r2SCAN predicts that Mn$_{3}$Ir in P4/mmm has a shear modulus of 94.0 GPa, a Young's modulus of 231 GPa, a Poisson ratio of 0.23, a density of 10.7 g/cm³, a hydrostatic bulk modulus of 142 GPa and a universal anisotropy index of 0.89. Experiment gives Mn3Ir (L12 (AuCu3 type), Pm-3m) a density of 11070 kg/m³, or 11.07 g/cm³.

r2SCAN gives KEuP$_{4}$O$_{12}$ in P2$_{1}$ a shear modulus of 36.8 GPa, a Young's modulus of 88.7 GPa, a Poisson ratio of 0.20, a density of 3.47 g/cm³, a hydrostatic bulk modulus of 49.0 GPa and a universal anisotropy index of 0.37.